Task: estimate the HSE06 hybrid DFT result for GaAlAsP (space group R3m, #160).
Answer: volume 21.7 Å³ per atom

Q: What does r2SCAN+rVV10 give for antiperovskite Y3InC?
A: The volume is 23.6 Å³ per atom.